{"compound": "Rb2USe2Br2", "space_group": "I4/mmm", "method": "r²SCAN+rVV10", "average Bader volume per Rb atom [Å3]": 30.3, "average Bader volume per U atom [Å3]": 20.4, "average Bader volume per Se atom [Å3]": 37.3, "average Bader volume per Br atom [Å3]": 46.6}
{"compound": "Cs2CeAsS3Cl2", "space_group": "Pnma", "method": "r²SCAN+rVV10", "average Bader volume per Cs atom [Å3]": 37.0, "average Bader volume per Ce atom [Å3]": 19.9, "average Bader volume per As atom [Å3]": 23.8, "average Bader volume per S atom [Å3]": 27.3, "average Bader volume per Cl atom [Å3]": 35.9}
{"compound": "Li3CeNp2S6", "space_group": "C2/m", "method": "r2SCAN meta-GGA", "average Bader volume per Li atom [Å3]": 4.1, "average Bader volume per Ce atom [Å3]": 20.0, "average Bader volume per Np atom [Å3]": 20.6, "average Bader volume per S atom [Å3]": 31.7}
{"compound": "Ce3PtIn11", "space_group": "P4/mmm", "method": "r2SCAN meta-GGA", "average Bader volume per Ce atom [Å3]": 22.5, "average Bader volume per Pt atom [Å3]": 25.2, "average Bader volume per In atom [Å3]": 25.8}
{"compound": "CoP2O7", "space_group": "P-1", "method": "r²SCAN+U", "average Bader volume per O atom [Å3]": 14.2}
{"compound": "Ba4MgSbO8", "space_group": "Cmmm", "method": "r2SCAN meta-GGA", "average Bader volume per Ba atom [Å3]": 23.5, "average Bader volume per Mg atom [Å3]": 4.7, "average Bader volume per Sb atom [Å3]": 8.8, "average Bader volume per O atom [Å3]": 14.6}
{"compound": "Na3Ce3SnS8", "space_group": "R-3m", "method": "r²SCAN+rVV10", "average Bader volume per Na atom [Å3]": 9.3, "average Bader volume per Ce atom [Å3]": 20.2, "average Bader volume per Sn atom [Å3]": 15.9, "average Bader volume per S atom [Å3]": 33.6}
{"compound": "Co3Ni12Al", "space_group": "P4/mmm", "method": "r2SCAN meta-GGA", "average Bader volume per Co atom [Å3]": 10.3, "average Bader volume per Ni atom [Å3]": 11.3, "average Bader volume per Al atom [Å3]": 4.9}
{"compound": "Cs2OsBrCl5", "space_group": "I4mm", "method": "r²SCAN+rVV10", "average Bader volume per Cs atom [Å3]": 35.0, "average Bader volume per Os atom [Å3]": 14.0, "average Bader volume per Br atom [Å3]": 33.4, "average Bader volume per Cl atom [Å3]": 29.5}
{"compound": "SrLa2Co", "space_group": "R3m", "method": "r2SCAN meta-GGA", "average Bader volume per La atom [Å3]": 36.3, "average Bader volume per Co atom [Å3]": 26.6}
{"compound": "Cs2CoCrSe4", "space_group": "Fddd", "method": "r²SCAN+rVV10", "average Bader volume per Cs atom [Å3]": 38.5, "average Bader volume per Co atom [Å3]": 13.7, "average Bader volume per Cr atom [Å3]": 11.8, "average Bader volume per Se atom [Å3]": 38.1}
{"compound": "Na2UPuTe4", "space_group": "P2/m", "method": "r²SCAN+rVV10", "average Bader volume per Na atom [Å3]": 10.2, "average Bader volume per U atom [Å3]": 24.1, "average Bader volume per Pu atom [Å3]": 23.5, "average Bader volume per Te atom [Å3]": 48.1}
{"compound": "Sc5Co2Sn", "space_group": "I4/mcm", "method": "r2SCAN meta-GGA", "average Bader volume per Sc atom [Å3]": 13.4, "average Bader volume per Co atom [Å3]": 26.2, "average Bader volume per Sn atom [Å3]": 44.2}
{"compound": "K3CeU3S8", "space_group": "R-3m", "method": "r²SCAN+rVV10", "average Bader volume per K atom [Å3]": 21.7, "average Bader volume per Ce atom [Å3]": 20.1, "average Bader volume per U atom [Å3]": 21.1, "average Bader volume per S atom [Å3]": 34.1}
{"compound": "RbUS2", "space_group": "R-3m", "method": "r²SCAN+rVV10", "average Bader volume per Rb atom [Å3]": 27.5, "average Bader volume per U atom [Å3]": 21.7, "average Bader volume per S atom [Å3]": 31.9}
{"compound": "Pb4FeSb6S14", "space_group": "P21/c", "method": "r2SCAN meta-GGA", "average Bader volume per Pb atom [Å3]": 24.3, "average Bader volume per Fe atom [Å3]": 11.8, "average Bader volume per Sb atom [Å3]": 23.0, "average Bader volume per S atom [Å3]": 27.0}